* polar orthorhombic ZrO$_{2}$ (space group 29) with a cation-site Ti fraction of 12.5%, (111) film, 0% biaxial strain, Zr$_{28}$Ti$_{4}$O$_{64}$ SQS cell, homogeneous polarization switching via Pbcm with O crossing the cation planes: r2SCAN (remark: the same calculation in r2SCAN+rVV10 missed its lab check; real films switch at far lower fields) intrinsic coercive field from max. dE/dP along the path, forward switching 12.2 MV/cm, intrinsic coercive field for backward switching, from the steepest slope of the energy path 12.4 MV/cm
* rhombohedral O6 Pb2 Ti1 Zr1 (space group R3m, rhombohedral), point defect Be$_{\mathrm{Zr}}$: DD-RSH-CAM (0/-2) transition level above the valence band 0.84 eV, (0/-2) transition level below the conduction band 3.58 eV
* amorphous In-Ga-Zn oxide (In:Ga:Zn = 2:1:2), O atom (bonded to 2 In and 1 Ga; 3.48 Å from the defect) at interstitial H (charge -1; as a hydroxyl; nearest metals Zn at 2.3 Å, Zn at 2.4 Å, In at 2.4 Å, Zn at 2.5 Å and Ga at 3.3 Å): r2SCAN (remark: not checked against measurements; a learned potential made the glass; it may ionize in a larger cell; metals trap two of the electrons, and in HSE06 such forms are almost never as stable as charge +1; without the cell's charged background, about 0.2 eV higher per unit of positive charge; with the core hole its sign may differ) O 1s BE shift (initial state only) vs. mean O BE of the defect-free film -0.19 eV, initial-state chemical shift of the O 1s XPS binding energy from the same atom's defect-free value 0.21 eV
* non-crystalline Al$_{3}$O$_{3}$N, reaction Al-N + NH3 → Al-NH2 + H-N of one molecule with one Al-N bond, single typical site, bond length 1.92 Å, target Al coordination: 2 O and 2 N, leaving N coordination: 4 Al, angles to the bond at N: 100°, 101°, 113°: rev-vdW-DF2 on r2SCAN+rVV10 geometries (remark: the same calculation in r2SCAN+rVV10 missed its lab check on reaction energies; a learned potential made the glass; other bonds change too; the search is unsure in glasses with a metal; includes a lasting rearrangement of the glass) ΔE$_{rxn}$ (vs. free molecule + empty glass, negative = favourable) 2.12 eV
* (100) surface of HfF$_{4}$, ligand transfer F* + SiHCl(CH3)2 → Cl* + SiHF(CH3)2, which hands Cl to a top Hf atom (originally bonded to 6 F), 1.52 nm² supercell: ωB97M-V//r2SCAN+rVV10 (remark: r2SCAN+rVV10 missed its lab check on barriers; a more strongly bound state lies off this path) effective barrier including desorption, defined as the largest rise from any state to a later state 0.94 eV
* W_Hf substitutional defect near the interface of amorphous HfO$_{2}$ on 1L WSe$_{2}$, layer: amorphous HfO$_{2}$, distance from interface 1: 2.7 Å, bonded atoms: 7 O: HSE06+D3(BJ) (remark: one site in one model; this method missed its lab check) thermodynamic charge-state transition energy (+1/0) measured from the valence band top of amorphous HfO$_{2}$ 3.74 eV, (+1/0) charge transition level below the CBM of amorphous HfO$_{2}$ 1.81 eV
* a Ge dangling bond (backed by two Si and one Ge) near the interface of SiO2 on relaxed Si0.5Ge0.5(001), 1.4 Å into the Si0.5Ge0.5 from interface 1, total charge +1, reaction: Ge-H + H in a bond of the channel → bare Ge + H2: r2SCAN + harmonic transition-state theory (remark: one path at one site in one model; only H's modes are counted; no tunnelling; the same calculation in HSE06 missed its lab check) KIE (k$_{H}$/k$_{D}$) of the forward reaction at 125 °C 2.5, KIE (k$_{H}$/k$_{D}$) of the forward reaction at 400 °C 1.8, ratio of reverse rate constants for H and D, k$_{r}$(H)/k$_{r}$(D), at 125 °C 3.0, ratio of reverse rate constants for H and D, k$_{r}$(H)/k$_{r}$(D), at 400 °C 2.4
* zinc-blende AlAs (space group F-43m, cubic), Be$_{\mathrm{Al}}$–Si$_{\mathrm{Al}}$ complex, charge 0, atom: Be with 4 As at 2.29 to 2.35 Å, part of the defect: r2SCAN ground-state Bader charge of Be 1.53 e
* a-In–Ga–Zn–O with cation ratio In:Ga:Zn = 1:4:1, O atom (bonded to 1 In and 2 Ga; to 2 In and 2 Ga without the defect; 2.48 Å from the defect) at interstitial H (charge -1; as a hydroxyl; nearest metals Ga at 2.4 Å, In at 2.4 Å, Ga at 2.5 Å, Zn at 2.6 Å and Ga at 2.7 Å): r2SCAN (remark: not checked against measurements; a learned potential made the glass; metals trap two of the electrons, and in HSE06 such forms are almost never as stable as charge +1; without the cell's charged background, about 0.2 eV higher per unit of positive charge; with the core hole its sign may differ) O 1s BE shift (initial state only) vs. mean O BE of the defect-free film -0.23 eV, initial-state chemical shift of the O 1s XPS binding energy from the same atom's defect-free value -0.30 eV
* a shorted capacitor of wurtzite Al0.86B0.14N (0001) between N-ended NbN(111) electrodes, 8 cation planes thick, ordered alloy with zigzag chains of the rarer cation, rock-salt NbN strained to fit the film, single domain, at the interface that the polarization points toward: r2SCAN+rVV10 (remark: not checked against measurements; an electrode reconstructed; an interface reacted; the film reconstructed here) distance between the film's outermost cation plane and the first electrode plane 1.66 Å, rumpling of the electrode's first atomic plane 0.24 Å, area-normalized Bader charge of the adjacent half-electrode -7.83 e/nm², average Bader charge of the film's outermost N atoms -2.20 e, Δz$_{max}$ of the film's N beyond its outermost cations 0.39 Å
* a-In–Ga–Zn–O with cation ratio In:Ga:Zn = 1:3:6, O vacancy holding one H (charge 0; as H on metal; the missing O was bonded to 2 Ga and 1 Zn; nearest metals Ga at 1.7 Å, Zn at 2.0 Å, Ga at 2.3 Å, Zn at 3.2 Å and Ga at 3.3 Å): r2SCAN (remark: not checked against measurements; a learned potential made the glass; this form is never the stable one in HSE06) standard deviation of the full EPR spectrum due to In, Ga and H hyperfine splittings 27.4 mT, standard deviation of the full EPR spectrum due to In, Ga and H hyperfine splittings excluding the largest-contributing nucleus 10.0 mT, spin participation ratio (as a fraction of a cell of about 150 atoms) 0.051
* bare cubic TaN(100), distorted, surface Ta atom (bonded to 5 N, and to N of the adsorbate; 0.5 Å below the adsorbate-free surface's top heavy atom; one of 3 alike) beside intact adsorbed Hf(NEtMe)4, coverage 0.65 per nm²: PBEsol ΔSCF on r2SCAN+rVV10 geometries (remark: its lab check passed, but had no case like this; the thin slab distorts; the surface is metastable, as it has a lower form; the slab is probably too thin, so it may be 0.4 eV off; its calibration, in a metal, may not carry over) Ta 4f7/2 binding energy (referenced to the Fermi level, calibrated to one measured line) 23.78 eV
* a-In–Ga–Zn–O with cation ratio In:Ga:Zn = 5:1:3, Zn atom (bonded to 4 O; 3.53 Å from the defect) at an O vacancy holding one H (charge -1; as H on metal; the missing O was bonded to 2 In and 2 Zn; nearest metals In at 1.6 Å, In at 2.0 Å, Zn at 2.1 Å, Zn at 3.2 Å and Zn at 3.5 Å): HSE06 on r2SCAN geometries (remark: such values missed their lab check; a learned potential made the glass; metals trap two of the electrons, and in HSE06 such forms are almost never as stable as charge +1) ⁶⁷Zn quadrupole coupling C_Q (eQV_zz/h) 28.6 MHz
* hexagonal Al3 Ir1 (space group P6$_{3}$/mmc, hexagonal), free-standing [2-1-10] nanowire (d = 0.6 nm), 8 atoms per unit cell, composition Al$_{6}$Ir$_{2}$, T = 300 K, transport along the wire axis: PBEsol on rescaled r2SCAN geometries (remark: not checked against measurements) ballistic conductance 3.00 G₀, area-normalized ballistic conductance 0.813 ×10¹⁵ S/m², ratio of ballistic conductance per cross-sectional area to that of the bulk 3.03, σ/σ$_{bulk}$ in the constant relaxation time approximation with τ = τ$_{bulk}$ 3.82
* decomposition of surface-bound MoO$_{2}$Br$_{2}$ to surface-bound MoOBr$_{2}$ and O on Mo(110) with 14.3 coadsorbed Al atoms per nm², supercell area of 1.12 nm²: harmonic transition-state theory on r2SCAN+rVV10//rev-vdW-DF2 (remark: the same calculation in rev-vdW-DF2 missed its lab check on clean surfaces' barriers; the barrier may be far too high, as the top wasn't joined to the reactant; no saddle, as the path falls straight to the products; may be too fast, as any rise to the separated fragments isn't counted) base-10 logarithm of the reactive sticking coefficient at 300 °C 0.0
* amorphous In-Ga-Zn oxide (In:Ga:Zn = 1:2:1), Ga atom (bonded to 4 O; 3.70 Å from the defect) at interstitial H (charge -1; as H on metal; nearest metals Zn at 1.6 Å, Zn at 1.8 Å, Zn at 2.9 Å, In at 3.3 Å and Ga at 3.5 Å): r2SCAN (remark: such values missed their lab check; a learned potential made the glass; usually not the lowest form at this charge; includes a lasting rearrangement of the glass) C_Q(⁷¹Ga) -9.5 MHz, quadrupolar asymmetry 0.52
* reaction Cu(C2H5)* → Cu* + C2H5* on Al/Cu-terminated η2-CuAl(001) (axes b < c < a): rev-vdW-DF2 (remark: this method missed its lab check) activation barrier relative to the adsorbed reactant 0.61 eV
* SiO2 on Si(111) (model 2), Si atom (bonded to 3 O at 1.61 to 1.63 Å and 1 Si at 2.34 Å; 4.0 Å from the defect's centre; 0.6 Å into the amorphous SiO2 from the interface) at a Si dangling bond (backed by three O) (charge 0; spin moment 1 μB; 1.2 Å into the amorphous SiO2 from the interface) in a stack: HSE06 ΔSCF (remark: atoms' shifts narrowly missed their lab check; one small model of the interface; the mean of any spin-split line; the frozen core made Si's shifts 12% too large in test molecules) Si 2p CLS vs. the same atom with the defect absent 0.01 eV
* rutile SnO2 (space group P42/mnm), Ga on Sn's site next to Nb on Sn's site, charge +1, spin 1/2, about Cs symmetry, nucleus: Nb with 6 O at 1.86 to 2.09 Å, part of the defect, 4.81 Å from the atom with the most spin: r2SCAN on HSE06 geometries (remark: not checked against measurements) nuclear quadrupole coupling constant for niobium-93 48.8 MHz
* SiH$_{3}$SiHSiH$_{3}$(ads) on Mo$_{3}$Si(110) (Si-term., 3.7 N(CH$_{3}$)$_{2}$/nm² preadsorbed), supercell area of 1.35 nm²: rev-vdW-DF2 (remark: the layer rearranges into a higher form than its reference, and a lower one may exist; an adsorbate has partly split; the search may have missed a lower arrangement of the layer) shortest Si–Mo bond length between adsorbate and surface 2.51 Å, shortest Si-Si bond length at the adsorbate/surface interface 2.30 Å, shortest H–Mo bond length between adsorbate and surface 1.83 Å, d$_{max}$(Si-H) within the adsorbate 1.68 Å, d$_{max}$(Si-Si) within the adsorbate 2.73 Å
* bare monoclinic WO$_{3}$ (001) slab, band of the W-O stretch of O bonded to Mo and W (mixed with the Mo-O stretch of O bonded to Mo and W; Mo-Cl stretch of Cl bonded to Mo; one mode per cell) at the reacting site after the step MoO2Cl2 → MoO2Cl* + Cl*, 1.1 nm² surface cell: r2SCAN+rVV10 (remark: such values missed their lab check in r2SCAN+rVV10; the product may have lower forms; less sure, as it couples to atoms that were held) harmonic normal-mode frequency 449 cm^-1
* bare (110)-oriented NiAl surface, ordered monolayer of the carboxylic acid C9H18O2 (R-COOH → RCOO* + ½ H2, R = octyl): BEEF-vdW on rev-vdW-DF2 geometries (remark: this kind of calculation missed its lab check) molecular surface concentration (3.46 or 4.33, whichever has the lower energy per molecule) 4.33 molecules/nm²
* TiN(111) with one monolayer of O continuing the lattice at the next N sites, every third O carrying H, band of the antisymmetric Si-C stretch of CH3 bonded to Si (mixed with the rock of CH3 bonded to Si; 2 modes per cell) at the reacting site after the step O-H* + SiMe3(NMe2) → O-SiMe3* + HNMe2, 0.9 nm² surface cell: PBEsol (remark: such values missed their lab check in r2SCAN+rVV10; an idealized termination; the product may have lower forms) harmonic band position averaged over modes with intensities as weights 664 cm^-1
* 4H-SiC, point defect Au$_{\mathrm{Si}}$, 4H polytype, charge 0, spin 3/2, on the hexagonal site of Si, about C3v symmetry, nucleus: Si with 4 C at 1.85 to 1.89 Å, 3.11 Å from the atom with the most spin, mean of 6 alike: HSE06 (remark: the isotropic part lacks core polarization) Fermi-contact hyperfine coupling a for silicon-29 3.93 MHz, anisotropic part b of the silicon-29 hyperfine interaction (where A∥ = a + 2b) -0.30 MHz
* diffusive transport of zirconium along the Σ3[1-10](111) symmetric tilt GB in copper (fcc): r2SCAN (remark: this method missed its lab check) segregation energy relative to the most stable site in bulk Cu (negative = favourable) 0.05 eV
* 6-layer stack of BN in Ab Bc Ca Ab Bc Ab stacking, stacking order: bottom → top, anions: uppercase: r2SCAN+rVV10 out-of-plane distance between the interfacial atomic planes of layers 1 and 2 from the bottom 3.277 Å, out-of-plane distance between the interfacial atomic planes of layers 2 and 3 from the bottom 3.263 Å, out-of-plane distance between the interfacial atomic planes of layers 3 and 4 from the bottom 3.261 Å, out-of-plane distance between the interfacial atomic planes of layers 4 and 5 from the bottom 3.263 Å, out-of-plane distance between the interfacial atomic planes of layers 5 and 6 from the bottom 3.277 Å
* gaseous HfCl4(NCMe), name: (acetonitrile)tetrachlorohafnium: binary-encounter-Bethe (BEB) theory on G0W0 levels//ωB97X-D3(BJ) (remark: not checked against measurements) total electron ionization cross section at 12 eV 0.399 Å², total electron ionization cross section at 15 eV 3.77 Å², total electron ionization cross section at 20 eV 9.61 Å², total electron ionization cross section at 30 eV 17.5 Å², total electron ionization cross section at 50 eV 23.5 Å², total electron ionization cross section at 70 eV 24.5 Å²
* amorphous SiO$_{2}$ with 1.4 × 10¹⁴ free OH groups/cm², etch step (*O)3Si(OH) + H2O(g) → (*O)2Si(OH)2 + *OH (H2O breaking the Si-O back bond), Si center with Si-O distances of 1.62, 1.63, 1.65 and 1.66 Å before reaction, 1.66 Å bond cleaved, 1.45 nm² simulation cell: rev-vdW-DF2//r2SCAN+rVV10 (remark: not checked against measurements; one patch of a glass that a learned potential made; one site of one small amorphous model; the surface is metastable, as it has a lower form) energy of adsorption before reaction (negative = favourable) -0.70 eV, product energy minus the sum of the isolated reactant energies -1.47 eV
* β-Ga2O3 (space group C2/m), Al on Ga's site next to Mg on Ga's site, charge 0, spin 1/2, on the Ga site with 6 O at a mean 2.00 Å and the Ga site with 6 O at a mean 2.00 Å, about C1 symmetry, nucleus: O with 2 Ga at 1.81 to 1.82 Å and 1 Mg at 1.97 Å, 2.88 Å from the atom with the most spin: r2SCAN on HSE06 geometries eQV_zz/h at the ¹⁷O nucleus 4.80 MHz, spin density integrated over the atom's Voronoi cell 0.056 electrons
* Pt(MeCp)Me3 adsorbed on bare Ta(110), coverage 0.81 per nm², intact: r2SCAN+rVV10 (remark: partly dissociated, with a bond stretched by over 18%; at best metastable, as a reacted form is lower in r2SCAN+rVV10) adsorbate net charge from Bader analysis -1.60 e, ΔΦ -0.74 eV
* C$_{2}$H$_{5}$_ads on rhodium (100): RPBE//rev-vdW-DF2 (remark: the same calculation in rev-vdW-DF2 missed its lab check) formation energy with CH$_{4}$(g) and H$_{2}$(g) as reference states 1.70 eV
* rutile (TiO$_{2}$), point defect Ru$_{\mathrm{Ti}}$, charge 0, spin 1, about D2h symmetry, nucleus: O with 3 Ti at 1.91 to 1.99 Å, 5.39 Å from the atom with the most spin, mean of 4 alike: HSE06 principal component of A(¹⁷O) with the smallest absolute value -0.04 MHz, principal component of A(¹⁷O) with the second-largest magnitude 0.05 MHz, ¹⁷O A-tensor eigenvalue of largest magnitude -0.69 MHz, core-polarization contribution to the ¹⁷O isotropic hyperfine coupling constant 0.19 MHz